Simulation summary

[r²SCAN] ordered Zr₀.₇₅Ti₀.₂₅N in C2/m, no. 12, O_{N} (next to 2 Ti and 4 Zr), x_O = 6.25%: lattice constant a = 10.59 Å, lattice constant b = 3.195 Å, lattice constant c = 5.521 Å, mean distance from the doped site to its 6 nearest neighbours = 2.352 Å, change in volume per atom = 0.218 %
[HSE] SrCaSn(110) slab in F-43m, no. 216, 10.9 Å slab: ionization potential = 3.39 eV